Ni₅CuGa₄ [P4/mmm, #123], -2.4% biaxial strain in the (001) plane, other dimensions held
functional: PET-OMAD-S (machine-learned potential)
energy relative to the unstrained cell: 14.45 meV/atom
mean in-plane stress, positive in tension: -8.766 GPa